Ti(NMe2)4 adsorbed on chlorinated rutile TiO2(110), with 2.6 terminal Cl and 2.6 bridging Cl per nm², molecular adsorption, coverage 0.87 nm⁻² by r²SCAN+rVV10 (remark: the gap nearly closes, so it's sensitive to the cell and method) => deformation energy of the surface 0.17 eV, deformation energy of the adsorbate 0.10 eV, interaction energy of the deformed adsorbate and surface -1.45 eV, nonlocal dispersion term of the adsorption energy -0.72 eV
cassiterite (SnO₂), substitutional Ga impurity at the Sn site neighboring a substitutional In impurity at the Sn site, ground-state configuration in each charge state by HSE06 (remark: the pair may not be bound; not checked against measurements) => transition level above valence band (-1/-2) 1.35 eV, pressure coefficient of the transition level's height above the valence band (-1/-2) 0 meV/GPa, pressure coefficient of the transition level's depth below the conduction band (-1/-2) 55 meV/GPa
monoclinic ZrO₂, substitutional Ga impurity at the Zr site neighboring a substitutional Nb impurity at the Zr site, charge +1, spin 1/2, about C1 symmetry, nucleus: O with 1 Ga at 1.91 Å and 2 Zr at 2.04 to 2.15 Å, 2.74 Å from the atom with the most spin by r²SCAN on HSE06 geometries (remark: a lower, rearranged state exists; in a test radical the isotropic part was over 25% off the all-electron value) => isotropic ¹⁷O hyperfine coupling a -6.25 MHz, axial ¹⁷O hyperfine coupling b (A∥ = a + 2b) -6.38 MHz
IrSi (Pnma), interstitial Nb diffusion, b is the shortest and c the longest lattice vector by r2SCAN (remark: not checked against measurements) => migration barrier (along [010]) 1.68 eV, migration barrier (in all three dimensions) 2.06 eV, solution energy at the highest saddle (against bulk Nb) 3.82 eV, energy of the true interstitial above the lowest form, where it takes a host atom's site 0.91 eV, migration barrier as a true interstitial, never resting on a host atom's site 0.77 eV